According to rev-vdW-DF2, CCH2CH2C adsorbed on the Ir(211) surface has a shortest interfacial C–Ir bond, adsorbate C to surface Ir of 1.93 Å, a maximum C–C bond distance in the adsorbate of 1.55 Å and a maximum C-H bond length within the adsorbate of 1.11 Å.